We ran rev-vdW-DF2 on the band of the skeletal bend at SiH2 bonded to N and O (mixed with the skeletal bend at C bonded to three C and N; rock of CH3 bonded to C; one mode per cell) at the reacting site before the step O-H* + O-SiH2(NHtBu)* → (O)2SiH2* + tBuNH2 (earlier: SiH2(NHtBu)2 binds at O-H and loses NHtBu as tBuNH2) on a-InGaZnO4 surface at a coverage of 6.9 OH/nm² (lateral cell size 1.2 nm²) (remark: such values missed their lab check in r2SCAN+rVV10; one small patch, and a learned potential made the glass) and found that its wave number (harmonic) is 495 1/cm.
We ran RPBE on Si on Ge's site next to interstitial F in diamond-cubic Ge (Fd-3m) (at the measured lattice, charge +1, C1 symmetry, local vibrational mode: the 3rd highest of 4, an asymmetric Ge-Si-Ge stretch) and found that its harmonic vibrational frequency (64-site supercell, single k-point) is 405 1/cm.
When the band of the bend of SiH bonded to three Si (10 modes per cell) at the reacting site before the step Si-H* + MoOCl4 → Si-MoOCl3* + HCl on 2×1-reconstructed (100) face of silicon with one hydrogen atom chemisorbed on every dimer atom (lateral cell size 1.2 nm²) is calculated with PBEsol, the mean harmonic wavenumber weighted by IR intensity is 583 1/cm.
We ran r2SCAN+rVV10 on the band of the O-H stretch of weakly hydrogen-bonded OH bonded to Si (one mode per cell) at the reacting site before the step O-SiMe3* + ZnEt2 → O-ZnEt* + SiMe3Et (earlier: SiMe3(NMe2) binds at O-H and loses NMe2 as HNMe2) on OH-terminated α-cristobalite SiO2(101) with 4.9 single Si-OH groups per nm² (lateral cell size 1.6 nm²) (remark: such values missed their lab check in r2SCAN+rVV10) and found that its wave number (harmonic) is 3760 1/cm and its harmonic wavenumber ν̃ of the deuterated analogue (D instead of H) is 2739 1/cm.